DFT results

monoclinic Lu$_4$Al$_2$C$_5$ (P2/m)
functional: r2SCAN meta-GGA
formation energy: -0.51 eV/atom

hexagonal Mo$_2$N (P6$_3$/mmc)
functional: r2SCAN meta-GGA
formation energy: -0.32 eV/atom
expt.: Mo2N (phase not stated): formation enthalpy = -19.5 kcal/mol (298 K)